antipolar orthorhombic (Pbca) HfO₂ with Sc on 6.25% of cation sites, compensating vacancies on 1.56% and uncompensated vacancies on 3.12% of O sites, stress-free, one quasi-random Hf30Sc2O61 cell; HSE06 on r2SCAN+rVV10 geometries (remark: not checked against measurements); calculated Eg (counting any defect levels) 2.02 eV